Calculated properties

Formula, Space group, System, Method, Remark, Principal ¹⁷O hyperfine value (smallest in size) [MHz], Principal ¹⁷O hyperfine value (middle in size) [MHz], Principal ¹⁷O hyperfine value (largest in size) [MHz], Core-polarization part of the isotropic ¹⁷O hyperfine coupling [MHz]
monoclinic HfO2, P21/c, "S on O's site next to Sn on Hf's site, charge -1, spin 1/2, on the O site with 3 Hf at a mean 2.08 Å, about C1 symmetry, nucleus: O with 2 Hf at 2.01 to 2.09 Å and 1 Sn at 2.04 Å, 2.04 Å from the atom with the most spin", DFT-HSE06, this charge is never the stable one, -35.9, -36.0, -54.9, 4.44